Calculated properties

ordered Mg₀.₅Zn₀.₅S₀.₅Se₀.₅ (#6), -1.6% biaxial strain parallel to (001) by PET-MAD-S 1.6+D3(BJ) (machine-learned potential) -> energy relative to the unstrained cell 4.063 meV/atom, mean in-plane stress, positive in tension -1.828 GPa
V4CrCo3 (P4/mmm), -1% biaxial strain in the (001) plane by PBEsol -> net magnetic moment 0.6 μB/atom
Ru₃WNbV (#99), with the lattice vectors of TaNbWRu₃ by r²SCAN -> density of states within about 0.2 eV of the Fermi level 0.819 states/eV per atom
AlMo8 (I4/mmm) by SG4 -> volume 15 Å³/atom
ordered Sn₀.₂₅Ge₀.₇₅Se₀.₇₅Te₀.₂₅ (#38), +1% biaxial strain parallel to (100) by r²SCAN -> volume 26 Å³/atom
Ag₂KPCl₆ (#146), +2% biaxial strain parallel to (0001) by r2SCAN50 -> computed band gap 6.8 eV
NiPt₂Pd₃Fe₂ (#38), ε_[010] = -3%, uniaxial by EAM (force field) -> energy relative to the unstrained cell 6.543 meV/atom, uniaxial stress, positive in tension -5.380 GPa
Cu₃Pt₃Hf₂ (#47), pressurized to 1.5 GPa by r²SCAN -> volume 15 Å³/atom